First-principles data

ZrNbN2 (No. 174) by PET-MAD-S 1.6 (machine-learned potential) => elastic constant C44 158.5 GPa, Poisson's ratio (Hill average) 0.247, longitudinal speed of sound in a polycrystal 7.896 km/s, transverse speed of sound in a polycrystal 4.575 km/s, elastic Debye temperature 655.4 K
ordered Cd0.5Zn0.5S (No. 115), under uniaxial strain of +1.6% in the [001] direction by DFT (PBEsol) => energy relative to the unstrained cell 0.693 meV/atom, uniaxial stress, positive in tension 0.707 GPa
Hf2Sn (No. 65), (100) biaxial strain, ε = +1% by DFT (PBEsol) => lowest optical phonon at the zone centre (negative if imaginary) 85.51 cm⁻¹
SrMoF6 (I4/m), +2% uniaxial strain along [110], other dimensions held by DFT (r2SCAN) => magnetic moment 0.25 μB/atom
CaLu2AlO (No. 123) by HSE12s => theoretical band gap 0.00 eV
TlGaSSe (No. 12) by evGW0@PBEsol => theoretical smallest direct gap 1.444 eV
Rh4NiPtAl6 (I4/mmm) by HSEsol => theoretical band gap 0.00 eV
HfNiP (P-6m2), -2.4% biaxial strain in the (0001) plane by r²SCAN+SOC => density of states within about 0.2 eV of the Fermi level 0.482 states/eV per atom, mean Fermi velocity 4.737 10⁵ m/s, energy relative to the unstrained cell 23.34 meV/atom, mean in-plane stress, positive in tension -11.51 GPa
Rb2SeBr4I2 (C2/m) by r²SCAN+D4+SOC (remark: doubtful) => electron effective mass 0.35 m_e
FePt5 (No. 65) by DFT (r2SCAN) => formation energy -0.22 eV/atom
CoSnSi (No. 11) by hybrid DFT (HSE06) => volume 15.3 Å³/atom
SrAgSeCl (No. 129) by hybrid DFT (HSE06) => theoretical band gap 2.04 eV